According to r²SCAN, a nearest-neighbor P_Si–V_C pair in 4H-silicon carbide (4H, q = -1, sites: C (4 Si at 1.89 Å) and Si (4 C at 1.89–1.90 Å)) (remark: such values missed their lab check; the frozen core may make Si's shifts 10 to 20% too large) has an initial-state Si 2p core-level binding energy shift relative to the pristine crystal for an atom 4.5 Å from the defect center of -0.52 eV. According to transition-state theory on rev-vdW-DF2 on r²SCAN+rVV10 geometries, one N2 molecule in amorphous Ta2O5 (remark: not checked against measurements; a learned potential made the glass; uncertain by an order of magnitude or more; a real film may be far more permeable; in some cells a lower path may be missing, or what the saddle joins is unconfirmed, or the top is approximate, as no saddle converged) has a dilute-gas permeability at 25 °C (log10 of the value in mol/(m s Pa), median of 5 cells) of -63.1, a dilute-gas permeability at 200 °C (log10 of the value in mol/(m s Pa), median of 5 cells) of -45.5 and a dilute-gas permeability at 400 °C (log10 of the value in mol/(m s Pa), median of 5 cells) of -36.6. According to ωB97X-D3(BJ), gaseous MoHCl3 has a dipole moment of 0.32 D. According to HSE06, the interstitial O2 molecule in InGaZnO4 (amorphous, low density, 4.75 g/cm³) (void-adjacent site where it sits as triplet O2 in charge state 0, neither O bonded to a metal, EF at the CBM, relative to O2 gas) (remark: a learned potential made the glass; not checked against measurements, and a related check on crystals missed; without dispersion; one site in one model) has a charged-state formation energy (q = 0) of -0.01 eV and a charged-state formation energy (q = -1) of -0.37 eV. According to optB88-vdW//rev-vdW-DF2, the reaction 4 Al(C2H5)3(g) + TiCl4(g) → Ti(s) + 4 Al(C2H5)2Cl(g) + 4 C2H4(g) + 2 H2(g) (remark: this method missed its lab check, putting depositions too far uphill) has an E_elec(products) − E_elec(reactants) of 3.53 eV, a free energy change of the reaction at 200 °C, 1 bar of each gas of -0.28 eV, a free energy change of the reaction at 300 °C, 1 bar of each gas of -0.97 eV and a free energy change of the reaction at 400 °C, 1 bar of each gas of -1.64 eV. At the r²SCAN+rVV10//PBE0-D3(BJ) level, the gas-phase reaction Al(acac)Cl2 → Al(CH3)Cl2 + CH3C(O)CHCO (acac: acetylacetonate) (remark: the same calculation in ωB97M-V missed its lab check on main-group barriers; the saddle lies below the separated products; a bond opens before this saddle, over an unknown barrier) shows an activation enthalpy at 298 K (one step) of 269.4 kJ/mol. According to transition-state theory on rev-vdW-DF2//r²SCAN+rVV10, bis(ethylbenzene)molybdenum adsorbed on a full inhibitor layer of butanal (bound by butanal → C4H8O*; 0.9 per nm²) on NH2/NH-terminated amorphous Si3N4 (4.3 NH2/nm², 4.3 NH/nm²) (1.16 nm² supercell) (remark: not checked against measurements; crowded by its periodic images; one patch of a glass that a learned potential made; the slab has a lower form; with estimated vibrations) has an Arrhenius activation energy of molecular desorption at 250 °C of 0.83 eV, a common logarithm of k_des in s⁻¹ for the molecularly adsorbed species leaving intact at 150 °C of 8.6, a common logarithm of k_des in s⁻¹ for the molecularly adsorbed species leaving intact at 250 °C of 10.5 and a common logarithm of k_des in s⁻¹ for the molecularly adsorbed species leaving intact at 350 °C of 11.7. At the HISS level, interstitial O in amorphous In-Ga-Zn-O with an In:Ga:Zn atomic ratio of 3:2:1 (at a site where it rests at charge 0 as a peroxide ion, with O bonded to In at 2.14 Å, In at 2.14 Å, and O bonded to Zn at 1.96 Å, In at 2.24 Å, Zn at 2.30 Å, Fermi level at the conduction band minimum, against ½O2) (remark: a learned potential made the glass; not checked against measurements, and a related check on crystals missed; a single hole may be bound too weakly; one site in one model) shows a charged-state formation energy (q = -1) of -0.28 eV. At the DD-r²SCAN level, Ge_Zn in zincblende zinc(II) sulfide (space group F-43m) (most stable geometry for each charge state) (remark: not checked against measurements) shows a V_rel (q = 0) of 14.3 Å^3, a dE_f/dε for biaxial strain in the (001) plane, tension positive, q = 0 of -57 meV/% and a formation energy change per unit tensile strain under [110] uniaxial stress, defect charge 0 of -29 meV/%. At the scalar-relativistic LDA level, a free pair of neutral yttrium and barium atoms (lowest electronic state found, classical scattering, repulsive part of the potential, vs. center-of-mass energy) (remark: not checked against measurements) shows a momentum-transfer cross section at 100 eV of 5.85 Å², a momentum-transfer cross section at 300 eV of 3.59 Å², a momentum-transfer cross section at 1000 eV of 1.91 Å² and a momentum-transfer cross section at 3000 eV of 1.02 Å². At the r²SCAN level, wurtzite AlN doped with 33.3% Sc on the cation sites ((0001) film, -3% biaxial strain, one Al32Sc16N48 SQS, lowest-barrier unconstrained switching path found, 48 f.u.) (remark: not checked against measurements) shows a barrier height for polarization switching of 63.2 meV per formula unit. At the r²SCAN with HSE06 band edges level, Ru_In in InAl7N8 (space group Cm) (alloy with ordered site occupancies) shows a highest stable defect charge state of 3 e. According to rev-vdW-DF2, the reaction CN* → C* + N* on Hf/N-terminated HfN(100) (remark: the program warned about an electronic state; a much lower path may exist) has a C-N bond length in the transition state (breaking bond) of 2.58 Å, a ν_imag of the transition state (magnitude, slab frozen) of 291 1/cm, a net Bader charge of the adsorbate at the transition state of -1.55 e and a ZPE difference between transition state and initial state of -0.04 eV. According to transition-state theory on rev-vdW-DF2//r²SCAN+rVV10, butylphosphonic acid adsorbed on disordered RuO2 layer on Ru(0001), with 3.8 OH per nm² (a model of ruthenium's native oxide) (1.57 nm² cell, gas at 10 Pa) (remark: not checked against measurements; a lower, reacted state exists; its electronic state is in doubt; one patch of a glass that a learned potential made) has a log10(θ) at adsorption-desorption equilibrium for the intact molecule, 250 °C, reactions ignored of -0.4. According to DD-RSH-CAM, interstitial Li in wurtzite BeO (space group P63mc) (remark: a lower state may be missing; this method missed its lab check on levels) has a zero-phonon line for hole capture in charge state 0 of 10.04 eV, a relaxation energy for hole capture in charge state 0 of 3.07 eV, a mean energy of the phonons coupled to hole capture by a centre of charge 0 of 96 meV, a lower bound on the HR factor for hole capture at charge 0 of 31.9, a classical barrier for nonradiative hole capture in charge state 0 of 3.97 eV and a PL band maximum ħω_max for radiative capture of a VBM hole in charge state 0 of 6.98 eV. At the RPBE on rescaled rev-vdW-DF2 geometries level, the W_Al defect 2.1 Å beneath the Al/Ni-terminated (110) surface of NiAl (remark: the same calculation in rev-vdW-DF2 missed its lab check on pure metals) shows an E_f(W_Al) with respect to solid W and Al of 1.92 eV and a segregation energy ΔE_seg referenced to a like site 4.2 Å beneath the surface (negative values favour this site) of -0.39 eV. According to B3LYP-D4/C-PCM with no outer waters, the aqueous [RhCl(H2O)5]²⁺ ion (singlet octahedral complex) has a highest normal-mode frequency (harmonic) of 3774 1/cm. According to HSE06 + Boltzmann transport with a constant relaxation time, LaRu4P12 (space group Im-3) (r2SCAN structure) (remark: the same calculation in r2SCAN missed its lab check on Hall coefficients for a constant mean free path) has an ordinary low-field Hall coefficient RH at 295 K (negative for electrons) of 0.745 ×10⁻¹⁰ m³/C. At the HSE06 + Boltzmann transport with a constant mean free path level, ZrCuSiAs (space group P4/nmm) (crystal structure from r2SCAN) (remark: not checked against measurements) shows a three-axis average of the transverse orbital MR at a field-mean free path product of 100 T nm of 2.8 %, a three-axis average of the transverse orbital MR at a field-mean free path product of 1000 T nm of 110 %, a longitudinal orbital MR (three-axis average, field × mean free path = 100 T nm) of 1.6 % and a longitudinal orbital MR (three-axis average, field × mean free path = 1000 T nm) of 49 %. At the harmonic transition-state theory on r²SCAN+rVV10//rev-vdW-DF2 level, the reaction SiCl3N(C(CH3)(NCH(CH3)2))(CH(CH3)2)* → iPr-amd* + SiCl3* on Si-terminated NiSi2(111) (iPr-amd: N,N'-diisopropylacetamidinate) (remark: the same calculation in rev-vdW-DF2 missed its lab check on barriers; the saddle is mainly another motion than the bond's breaking) shows a log10(k_rev/s⁻¹) at 300 °C, per site at unit coverages of -8.1 and a log10 γ at 300 °C, γ = reaction probability per gas-surface collision of -10.7. According to r²SCAN+rVV10, polar orthorhombic (Pca21) HfO2 with Y on 12.5% of the cation sites and F on 6.25% of the anion sites (0 GPa, Hf28Y4O60F4 quasirandom supercell, single configuration) has an ECN(Y) of 6.8, a mean interatomic distance from Y to its bonded neighbors of 2.265 Å, an ECN(Hf) of 6.7, a mean interatomic distance from Hf to its bonded neighbors of 2.132 Å, an ECN(O) of 3.4 and a mean interatomic distance from O to its bonded neighbors of 2.138 Å. According to TASK, a Si dangling bond with three Si back-bonds in the near-interface region of Si(001) covered by HfSiO4 (d = 0.6 Å into Si, interface 2: lower Si(001)/HfSiO4) (remark: one site in one model; shallow levels aren't counted) has a thermodynamically stable charge state with the Fermi level at the Si valence band maximum of 0.00 e and a thermodynamically stable charge state for EF at the Si CBM of -1 e. According to r²SCAN ΔSCF, an In atom (with a share of the trapped electrons; neighbours O at 2.12, 2.12, 2.14 and 2.20 Å; nearest metal In at 3.04 Å; 2.75 Å from the defect) at interstitial H (charge -1; as a hydroxyl; nearest metals In at 2.6 Å, In at 2.7 Å, In at 2.8 Å, In at 2.9 Å and In at 2.9 Å) in amorphous form of In2O3 (remark: not checked against measurements; a learned potential made the glass; it may ionize in a larger cell; metals trap two of the electrons, and in HSE06 such forms are almost never as stable as charge +1; includes a lasting rearrangement of the glass; without the cell's charged background, about 0.2 eV higher per unit of positive charge) has an EB(In 3d) − ⟨EB(In 3d, defect-free film)⟩ of -0.37 eV. At the r²SCAN+rVV10//rev-vdW-DF2 level, the surface reaction CH3CCH2(ads) + O(ads) → CH3CCH(ads) + OH(ads) on Mo(110) (remark: not checked against measurements) shows a ΔEr (each adsorbed species calculated separately) of -0.12 eV.